DFT results

COOH on Si-terminated C54-TiSi$_{2}$(111)
functional: rev-vdW-DF2
shortest bond from adsorbate O to surface Si: 1.82 Å
shortest bond from adsorbate C to surface Ti: 2.19 Å
shortest bond from adsorbate C to surface Si: 2.39 Å
longest O-C bond length within the adsorbate: 1.34 Å
O-H bond length within the adsorbate: 0.98 Å

SiH$_{3}$OCH$_{3}$ adsorbed on the Si-terminated TaSi$_{2}$(10$\bar{1}$2) surface
functional: rev-vdW-DF2
shortest bond from adsorbate O to surface Si: 1.81 Å
shortest bond from adsorbate Si to surface Ta: 2.60 Å
shortest bond from adsorbate Si to surface Si: 2.80 Å
shortest bond from adsorbate H to surface Ta: 1.89 Å
C-H bond length within the adsorbate: 1.10 Å
C-O bond length within the adsorbate: 1.45 Å

SiCl$_{3}$OC(CH$_{3}$)(CHC(CH$_{3}$)(O)) adsorbed at the Ni/Si-terminated (111) face of NiSi
functional: rev-vdW-DF2
remark: a lower, chelated state may have been missed
shortest bond from adsorbate O to surface Si: 1.69 Å
shortest bond from adsorbate C to surface Si: 2.01 Å
longest C-C bond length within the adsorbate: 1.53 Å
longest C-O bond length within the adsorbate: 1.46 Å
O-Si bond length within the adsorbate: 1.62 Å
longest Si-Cl bond length within the adsorbate: 2.05 Å

H$_{2}$O adsorbed on a silicon-terminated CoSi$_{2}$(111) slab precovered with 10.8 oxygen atoms per nm², in-plane cell area 1.12 nm²
functional: rev-vdW-DF2
remark: the surface itself rearranges; the layer rearranges into a lower form than its reference; the layer has a lower arrangement that the search missed; may include a further rebuilding of the surface
shortest bond from adsorbate O to surface Si: 1.89 Å
O-H bond length within the adsorbate: 0.98 Å